CuNi2Co3 [P4/mmm] | WC | net magnetic moment 1.05 μB per atom
Mn2Sr2OTe2F2 [#139] | HISS | net magnetic moment 0.00 μB per atom
PdMn7 [Fm-3m], -2% biaxial strain in the (001) plane | GGA-PBEsol (remark: doubtful: the cells may be in different spin or electronic states, so their differences needn't come from the stated change) | net magnetic moment 0.24 μB per atom
Fe3N2 [#139], +0.75% strain applied along the [100] axis | GGA-PBEsol (remark: not the ground state) | net magnetic moment 0.00 μB per atom